First-principles data

## a-InGaZnO4 (low density, 4.75 g/cc), Zn atom (bonded to 4 O at 1.92 to 2.00 Å), defect-free, quenched sample 4
r²SCAN with semicore states results
remark: such values missed their lab check; a learned potential made the glass
⁶⁷Zn quadrupolar coupling constant C_Q: -18.9 MHz